First-principles data

According to HSE06 (partly with r2SCAN force constants) + T-matrix and Boltzmann transport, copper at an interstitial site (Cu_i) in indium phosphide (charge +1, no free-carrier scattering, 1e20 defects/cm³) (remark: the same calculation in r2SCAN missed its lab check on dopants that give free carriers; the defect's scattering is probably a little low; rough, as it relaxed to another structure than r2SCAN's; that move may be an artifact of one k-point) has a κL at 200 K of 40.1 W/(m·K), a κL at 400 K of 21.7 W/(m·K) and a κL at 600 K of 14.9 W/(m·K).
According to r²SCAN, orthorhombic (oIII, Pca2_1) HfO2 with 3.12% of its oxygen sites left vacant without charge compensation (stress-free, Hf32O62 cell, single domain, axis 1 the long one and 3 along the polarization as counted from fluorite) (remark: not checked against measurements) has a piezoelectric tensor component e33 of -1.49 C/m², a piezoelectric tensor component e31 of -1.62 C/m², a piezoelectric tensor component e32 of -1.40 C/m², a piezoelectric tensor component e15 of -0.24 C/m² and a piezoelectric tensor component e24 of 0.64 C/m².
At the HISS level, the aluminum–hydrogen complex (Al_Hf–H_i) in baddeleyite-type hafnium oxide (net spin 1 μB at charge +1 and 0 μB at charge 0) (remark: the same atoms are lower as another defect; such values missed their lab check) shows a PL FWHM (0 K, electron capture, initial charge +1) of 0.57 eV.
At the transition-state theory on optB88-vdW//r2SCAN+rVV10 level, the reaction O-H* + MoOCl4 → O-MoCl4(OH)* on α-cristobalite SiO2(101) with 4.9 Q³ silanols per nm² (1.63 nm² cell, gas at 10 Pa) (remark: r2SCAN+rVV10 missed its lab check on sticking probabilities; a higher saddle may lie on the way; the product can fall back, so it assumes a further step that takes 1 s; with estimated vibrations) shows a log10 of the site-normalized net reaction rate in s⁻¹ at 150 °C, with competing channels neglected of -7.1, a log10 of the site-normalized net reaction rate in s⁻¹ at 250 °C, with competing channels neglected of -8.4, a log10 of the site-normalized net reaction rate in s⁻¹ at 350 °C, with competing channels neglected of -9.2 and a log10 of the site-normalized net reaction rate in s⁻¹ at 450 °C, with competing channels neglected of -9.8.
According to B2GP-PLYP-D3(BJ)//ωB97X-D3(BJ), the gas-phase dissociative ionization e⁻ + n-C3F7OCH3 → C2F5⁺ + CH3OCF2 + 2 e⁻ (parent molecule: heptafluoropropyl methyl ether) (remark: this method's mean absolute error is over its lab check's limit) has a thermochemical threshold at 0 K of 13.08 eV.
At the LAK ΔSCF on r2SCAN geometries level, a Ga atom (neighbours O at 1.82, 1.83 and 1.85 Å; H at 1.63 Å; nearest metal Zn at 3.10 Å; 1.63 Å from the defect) at an O vacancy holding one H (charge +1; as H on metal; the missing O was bonded to 1 Ga and 2 Zn; nearest metals Zn at 2.1 Å, Ga at 2.2 Å, Zn at 2.5 Å, Zn at 3.3 Å and Ga at 3.8 Å) in underdense amorphous InGaZnO4 of density 5.53 g/cm³ (remark: not checked against measurements; a learned potential made the glass; includes a lasting rearrangement of the glass; without the cell's charged background, about 0.2 eV higher per unit of positive charge) shows a Ga 2p binding energy relative to the average for gallium in the defect-free film of -0.39 eV.
At the HSEsol level, the fluorine–vacancy complex (F_O–V_Ge) in rutile germanium dioxide (in its lowest form at each charge) (remark: not checked against measurements) shows a relaxation volume in charge state -3 with the Fermi level at the valence band maximum of 7.4 Å3, a ΔV_rel (q = -3, EF = EC) of -17.6 Å3, a strain derivative of the defect formation energy, dE_f/dε, for biaxial tension in the (001) plane, q = -3, EF at the VBM of -241 meV/% and a rate of change of formation energy with axial tensile strain, stress applied along [100] only, charge -3, electron chemical potential at the valence band maximum of -63 meV/%.
At the r²SCAN level, monoclinic (P21/c) Hf0.5Zr0.5O2 with S on 3.12% of the anion sites (stress-free, one quasi-random Hf16Zr16O62S2 cell) (remark: not checked against measurements) shows a min(apc, bpc, cpc) of 5.149 Å, a bpc (apc ≤ bpc ≤ cpc) of 5.263 Å and a longest pseudocubic axis of 5.266 Å.
According to r2SCAN ΔSCF on r2SCAN+rVV10 geometries, a Ta atom (bonded to 5 Cl, and to N of the surface) of intact adsorbed TaCl5 on pristine TiN(100) (coverage 0.86 per nm²) (remark: its lab check passed, but had no case like this; its calibration, in a metal, may not carry over; less sure for a transition metal in a compound) has a Ta 4f7/2 core-electron binding energy (CEBE) from EF on a scale anchored to one measured line of 24.24 eV.
According to r2SCAN+rVV10, bixbyite-type Y2O3(111) with 0.5 HCl per nm² adsorbed on the clean surface (1.94 nm² cell) has a mean QTAIM (Bader) atomic charge in the starting surface, surface Y subsequently bonded to 1 added Cl of 2.18 e, a post-modification mean Bader charge of surface Y bound to 1 added Cl of 2.21 e, an avg. Y-O back bond length, surface before modification, intact bonds, surface Y with 1 added Cl of 2.231 Å and an avg. Y-O back bond length, modified surface, intact bonds, surface Y with 1 added Cl of 2.265 Å.
According to r2SCAN ΔSCF on r2SCAN+rVV10 geometries, a surface Ni atom (bonded to 6 Si, and to Zn of the adsorbate; 1.3 Å below the adsorbate-free surface's top heavy atom) beside reacted ZnMe2 (split into CH3Zn (on Ni and Si) and CH3 (on Si)) on bare (010) surface of NiSi (space group Pnma, b < a and b < c) (coverage 0.89 per nm²) (remark: its lab check passed, but had no case like this; the thin slab distorts; the surface is metastable, as it has a lower form; other products may be lower) has a ΔBE(Ni 2p3/2) vs. the substrate peak of -0.45 eV, a Ni 2p3/2 initial-state shift vs. the substrate line of -0.33 eV and a final-state (screening) contribution to the Ni 2p3/2 binding energy shift from the substrate line of -0.12 eV.
At the PBE0-D3(BJ)//ωB97X-D3(BJ) level, the gas-phase dissociative electron attachment e⁻ + ZrI4 → ZrI3 + I⁻ (remark: not checked against measurements) shows a thermochemical threshold at 0 K of 0.45 eV.
According to rev-vdW-DF2 on r2SCAN+rVV10 geometries, the reaction Si-C + H2 → Si-H + H-C of one molecule with one Si-C bond in hydrogenated amorphous silicon carbide (SiC:H) with 42% H (modelled as Si40C44H60) (at one 1.88 Å bond picked as typical, with the attacked Si bonded to 4 C, and the leaving C to 2 H and 2 Si at angles of 107°, 108° and 111° to the bond) (remark: barely checked against measurements; the glass is a bond-switching model; other bonds change too; probably about 0.2 eV too low, to judge by coupled cluster on molecules) has a transition-state energy relative to the gas-phase molecule and pristine glass of 2.70 eV and an activation energy relative to the molecule's lowest-energy state next to the bond of 2.81 eV.
According to PBEsol (partly with r2SCAN force constants) + T-matrix and Boltzmann transport, carbon on the nitrogen site (C_N) in β-silicon nitride (2c (on the threefold axis) N site, charge -1, no free-carrier scattering, 1e20 defects/cm³) (remark: the same calculation in r2SCAN missed its lab check on dopants that give free carriers; the defect's scattering is probably a little low; the change in the bonds probably reaches beyond the atoms calculated; this method makes the pure crystal's conductivity far too high) has a mean phonon scattering rate at 2 THz due solely to defect-induced IFC changes of 0.14 ns⁻¹, a mean phonon scattering rate at 3 THz due solely to defect-induced IFC changes of 0.95 ns⁻¹, a mean phonon scattering rate at 4 THz due solely to defect-induced IFC changes of 2.0 ns⁻¹, a mean phonon scattering rate at 6 THz due solely to defect-induced IFC changes of 19 ns⁻¹, a mean phonon scattering rate at 8 THz due solely to defect-induced IFC changes of 32 ns⁻¹ and a mean phonon scattering rate at 12 THz due solely to defect-induced IFC changes of 23 ns⁻¹.
At the PBE0-D3(BJ) level, gaseous Ti(nPr)Cl3 shows a molecular dipole moment of 2.18 D, a highest occupied molecular orbital (HOMO) energy of -8.23 eV, a calculated HOMO–LUMO gap of 5.29 eV, a vibrational zero-point energy of 253.5 kJ/mol, a standard molar entropy at 298 K of 437 J/(mol K) and a harmonic frequency of the strongest IR band of 503 cm-1.
According to r²SCAN, an In atom (with a share of the trapped electrons; neighbours O at 2.15, 2.16, 2.20, 2.22 and 2.35 Å; nearest metal Ga at 2.96 Å; 1.93 Å from the defect) at an O vacancy (charge 0; the missing O was bonded to 2 In and 1 Ga; nearest metals Ga at 1.6 Å, In at 1.9 Å, In at 2.6 Å, In at 3.5 Å and In at 3.7 Å) in amorphous In-Ga-Zn oxide (In:Ga:Zn = 3:1:1) (remark: not checked against measurements; a learned potential made the glass; it may ionize in a larger cell; with the core hole its sign may differ) has an initial-state contribution to the In 1s binding energy shift from the average over In atoms in the defect-free film of -0.06 eV and an initial-state In 1s core-level binding energy shift relative to the same atom in the defect-free structure of 0.49 eV.